compound, system, method, remark, result
amorphous Al2O3 with 7.2 OH per nm², "reaction O-H* + EtI → O-C2H5* + HI (EtI = iodoethane), 1.11 nm² cell, gas at 10 Pa", transition-state theory on rev-vdW-DF2//r2SCAN+rVV10, this method missed its lab check on sticking probabilities; one patch of a glass that a learned potential made; other bonds change too; the slab has a lower form, "lg(r_net / s⁻¹) per site, competing pathways excluded, T = 150 °C -3.0; lg(r_net / s⁻¹) per site, competing pathways excluded, T = 250 °C -2.5; lg(r_net / s⁻¹) per site, competing pathways excluded, T = 350 °C -2.1; lg(r_net / s⁻¹) per site, competing pathways excluded, T = 450 °C -1.9"
amorphous MoO3 with 4.1 OH per nm² (a model of molybdenum's native oxide), "reaction pyridine → C5H5N(H)* (in which the surface's O-H bond parts, with what it took from the surface in brackets), 1.46 nm² cell, gas at 10 Pa", transition-state theory on r2SCAN+rVV10, "this method missed its lab check on sticking probabilities; no saddle was found; one patch of a glass that a learned potential made; other bonds change too; the product can fall back, so it assumes a further step that takes 1 s", "lg(r_net / s⁻¹) per site, competing pathways excluded, T = 150 °C 4.5; lg(r_net / s⁻¹) per site, competing pathways excluded, T = 250 °C 2.8; lg(r_net / s⁻¹) per site, competing pathways excluded, T = 350 °C 0.4; lg(r_net / s⁻¹) per site, competing pathways excluded, T = 450 °C -1.4"
bare (110) face of molybdenum, "reaction MoOCl4 → MoCl4* + O* at a full inhibitor layer of 3-hexyne (bound by hexyne → C6H9* + ½ H2; 3.3 per nm²), 10 Pa gas pressure, 1.54 nm² cell", transition-state theory on rev-vdW-DF2//r2SCAN+rVV10, "not checked against measurements; from a constrained structure, not a true saddle; the adsorbed precursor is ionized, so this holds only at about one per cell; the product can fall back, so it assumes a further step that takes 1 s; with estimated vibrations", "lg(r_net / s⁻¹) per site, competing pathways excluded, T = 250 °C -0.6; lg(r_net / s⁻¹) per site, competing pathways excluded, T = 400 °C -2.5; lg(r_net / s⁻¹) per site, competing pathways excluded, T = 550 °C -4.5"
amorphous TiO2 surface with an OH density of 4.1 nm⁻², "reaction O-H* + HfCl4 → O-HfCl3* + HCl at a full inhibitor layer of butylphosphonic acid (bound by BuPO3H2 + OH* → PC4H10O3* + H2O; 3.4 per nm²), 10 Pa gas pressure, 1.46 nm² cell", transition-state theory on HSE06-D3(BJ)//r2SCAN+rVV10, "not checked against measurements; a surface atom is drawn up, over an unknown barrier; from a constrained structure, not a true saddle; one patch of a glass that a learned potential made; other bonds change too; with estimated vibrations", "lg(r_net / s⁻¹) per site, competing pathways excluded, T = 150 °C -26.6; lg(r_net / s⁻¹) per site, competing pathways excluded, T = 250 °C -19.1; lg(r_net / s⁻¹) per site, competing pathways excluded, T = 350 °C -14.1"
"hydroxylated monoclinic ZrO2(-111), with 4.5 bridging OH per nm²", "reaction Ru(tmm)(CO)3 → RuC7H6O3* (in which its C bonds to the surface's O; Ru(tmm)(CO)3 = tricarbonyl(trimethylenemethane)ruthenium), 1.33 nm² cell, gas at 10 Pa", transition-state theory on rev-vdW-DF2//r2SCAN+rVV10, "this method missed its lab check on sticking probabilities; the product can fall back, so it assumes a further step that takes 1 s; with estimated vibrations", "lg(r_net / s⁻¹) per site, competing pathways excluded, T = 150 °C -10.5; lg(r_net / s⁻¹) per site, competing pathways excluded, T = 250 °C -11.2; lg(r_net / s⁻¹) per site, competing pathways excluded, T = 350 °C -11.6; lg(r_net / s⁻¹) per site, competing pathways excluded, T = 450 °C -12.0"
bare (0001) face of ruthenium, "reaction [C2H5O]* + Hf(MeCp)2Me(OMe) → Me* + [C2H5O]Hf(MeCp)2(OMe) (Hf(MeCp)2Me(OMe) = methoxo(methyl)bis(methylcyclopentadienyl)hafnium) at a full inhibitor layer of ethanol (bound by EtOH → C2H5O* + ½ H2; 5.7 per nm²), less one molecule per cell,, 10 Pa gas pressure, 1.57 nm² cell", transition-state theory on optB88-vdW//r2SCAN+rVV10, not checked against measurements; an unconfirmed saddle; the separated products may be too high; with estimated vibrations, "lg(r_net / s⁻¹) per site, competing pathways excluded, T = 150 °C -11.5; lg(r_net / s⁻¹) per site, competing pathways excluded, T = 250 °C -10.2; lg(r_net / s⁻¹) per site, competing pathways excluded, T = 350 °C -9.2"
amorphous HfO2 surface with an OH density of 6.7 nm⁻², "reaction O-[C3H9Si]* + HfCp2Me2 → O-Hf(C5H5)2Me* + [C3H9Si]Me (HfCp2Me2 = bis(cyclopentadienyl)dimethylhafnium) at a full inhibitor layer of (dimethylamino)trimethylsilane (bound by SiMe3(NMe2) + H* → SiC3H9* + C2H7N; 2.5 per nm²), 10 Pa gas pressure, 1.19 nm² cell", transition-state theory on HSE06-D3(BJ)//r2SCAN+rVV10, "not checked against measurements; from a constrained structure, not a true saddle; one patch of a glass that a learned potential made; the final products' energy is unknown; with estimated vibrations", "lg(r_net / s⁻¹) per site, competing pathways excluded, T = 150 °C -39.2; lg(r_net / s⁻¹) per site, competing pathways excluded, T = 250 °C -32.2; lg(r_net / s⁻¹) per site, competing pathways excluded, T = 350 °C -27.5"
amorphous SiO2 surface with an OH density of 4.1 nm⁻², "reaction [C2H2N3]* + MoCl5 → Cl* + [C2H2N3]MoCl4 at a full inhibitor layer of 1,2,4-triazole (bound by triazole + OH* → C2H2N3* + H2O; 3.4 per nm²), 10 Pa gas pressure, 1.45 nm² cell", transition-state theory on rev-vdW-DF2//r2SCAN+rVV10, not checked against measurements; one patch of a glass that a learned potential made; the slab has a lower form; with estimated vibrations, "lg(r_net / s⁻¹) per site, competing pathways excluded, T = 250 °C -1.3; lg(r_net / s⁻¹) per site, competing pathways excluded, T = 400 °C -1.4; lg(r_net / s⁻¹) per site, competing pathways excluded, T = 550 °C -1.4"